Computed values

We ran PBE on CsPr2CuTe4 (Cmcm) (remark: 4f levels left out) and found that its calculated minimum direct energy gap is 0.69 eV.
When rhombohedral O6 Pd1 Pt1 Sn1 (R3, #146) is calculated with HSE06, the calculated minimum direct energy gap is 2.99 eV.
When CsZrCl3 (P63/mmc) is calculated with r2SCAN+rVV10, the calculated minimum direct energy gap is 0.42 eV.
When BaCdThO4 (Cmc21) is calculated with HSE06, the calculated minimum direct energy gap is 4.23 eV.
We ran r2SCANh on cubic B6 Cu2 S3 (F4<sub>1</sub>32, #210) (without spin polarization) and found that its calculated minimum direct energy gap is 1.93 eV and its density is 3.54 g cm⁻³.
When orthorhombic YFeO<sub>3</sub> is calculated with r2SCAN+U, the calculated minimum direct energy gap is 2.69 eV. When it is measured, the band gap is 2.6 eV.
We ran HSEsol on trigonal F6 Ge1 K1 Li1 (P312, #149) and found that its calculated minimum direct energy gap is 9.04 eV, its density is 3.03 g cm⁻³ and its energy relative to competing phases is -8 meV atom⁻¹.
We ran HSE06 on monoclinic Y(CO<sub>3</sub>)(OH)·H<sub>2</sub>O (Cc, #9) and found that its calculated minimum direct energy gap is 7.14 eV.